Simulation summary

Calculations on a Ti(Al)-Hᵢ pair in aluminium nitride (charge -2, spin 1, about Cs symmetry, nucleus: Al with 4 N at 1.85 to 1.90 Å, 3.13 Å from the atom with the most spin) with DD-PBE0 on HSE06 geometries (remark: the isotropic part lacks core polarization) yield a ²⁷Al isotropic hyperfine coupling constant of 7.49 MHz and a ²⁷Al anisotropic hyperfine constant b (A∥ = a + 2b) of 0.37 MHz.

Calculations on a N(O)-Si(Al) pair in theta-aluminum(III) oxide (charge +1, spin 1/2, on the Al site with 4 O at a mean 1.77 Å and the O site with 3 Al at a mean 1.79 Å, about C1 symmetry, nucleus: Al with 3 O at 1.74 to 1.78 Å and 1 N at 1.86 Å, 1.86 Å from the atom with the most spin) with DD-PBE0 on HSE06 geometries (remark: the isotropic part lacks core polarization) yield a ²⁷Al isotropic hyperfine coupling constant of -31.1 MHz and a ²⁷Al anisotropic hyperfine constant b (A∥ = a + 2b) of -0.54 MHz.